{"compound": "InB7P8", "space_group": "Pmm2", "method": "PBE+D3(BJ)", "density of electronic states g(E) within roughly 0.4 eV on either side of the Fermi level [states/eV per atom]": 0.087}
{"compound": "Ti3TaSi8", "space_group": "Cm, monoclinic", "system": "+1.2% uniaxial strain parallel to [010]", "method": "AM05", "density of electronic states g(E) within roughly 0.4 eV on either side of the Fermi level [states/eV per atom]": 0.331}
{"compound": "Cr2MoN3", "space_group": "P-62m, hexagonal", "system": "P-62m ordering, 50% unlike pairs", "method": "BLYP", "density of electronic states g(E) within roughly 0.4 eV on either side of the Fermi level [states/eV per atom]": 0.683}
{"compound": "InGaBSb3", "space_group": "Cm, monoclinic", "method": "optB88-vdW", "density of electronic states g(E) within roughly 0.4 eV on either side of the Fermi level [states/eV per atom]": 0.111}